HfVBr6 [P-31m] / r2SCAN+rVV10 / largest site-resolved magnetic moment: 2.42 μB / volume magnetization μ_0M: 0.00 T / E(lowest non-FM order) − E(FM): -34 meV per magnetic atom
nickel phosphorus triselenide [C2/m] / r2SCAN+rVV10 / largest site-resolved magnetic moment: 1.32 μB / volume magnetization μ_0M: 0.00 T / E(lowest non-FM order) − E(FM): -63 meV per magnetic atom
Ca7Zn2N10 [I4/mmm] / r2SCAN meta-GGA / largest site-resolved magnetic moment: 0.30 μB / volume magnetization μ_0M: 0.08 T / magnitude of the spin polarization at the Fermi level: 11 %
Ca2NiIrO6 [C2/m] / r2SCAN meta-GGA / largest site-resolved magnetic moment: 1.58 μB / volume magnetization μ_0M: 0.00 T